DFT results

Ti2NbIn (Fm-3m), (110) surface, 4.6 Å film
functional: r2SCAN+rVV10
calculated E<sub>g</sub>: 0.00 eV